Calculated properties

When AgBiNH [R3m] is calculated with rev-vdW-DF2, the atomic volume is 16 Å3/atom.
We ran GGA-PBEsol on TaNbP2 [Imm2] (+2% biaxial strain in the (100) plane) and found that its lattice parameter a is 3.251 Å, its cell length b is 3.387 Å, its unit-cell parameter c is 11.52 Å, its volumetric mass density is 8.790 g/cm3, its mean nearest-neighbour distance is 2.533 Å and its shortest center-to-vertex distance in the P coordination polyhedron is 2.528 Å.
When Ag₃Cu₄Al₃ [No. 156] ((0001)-plane biaxial strain: +4.5%, cell clamped out of plane) is calculated with r²SCAN, the mean nearest-neighbour distance is 2.659 Å, the shortest center-to-vertex distance in the Ag coordination polyhedron is 2.786 Å and the longest center-to-vertex distance in the Ag coordination polyhedron is 2.927 Å.
We ran WC on WMo3N4 [P63mc] (-2% biaxial strain in the (0001) plane) and found that its theoretical band gap Eg is 0.0 eV.